SevenNet-0 (machine-learned potential) gives HfPt₂ (Cmcm) an average volume per atom of 17 Å³ per atom.
vdW-DF-cx gives RuZn₆ (Fm3̄m) an average volume per atom of 15 Å³ per atom.
PBEsol predicts that Zn₂SSe (R3m) has an average volume per atom of 21 Å³ per atom.
PET-MAD-S 1.6 (machine-learned potential) gives CsTl2InBr4 (P2/m) an average volume per atom of 40 Å³ per atom.
rev-vdW-DF2 predicts that YSn (P2₁/m) has an average volume per atom of 27 Å³ per atom.
SCAN+rVV10 gives TaZrWMo (P4mm) an average volume per atom of 17 Å³ per atom.
WC predicts that GaBP₂ (P4̄m2) (+0.5% strain applied along the [001] axis) has an average volume per atom of 16 Å³ per atom.
SevenNet-0 (machine-learned potential) predicts that CoNi₂Cu (P4/mmm) has an average volume per atom of 11 Å³ per atom.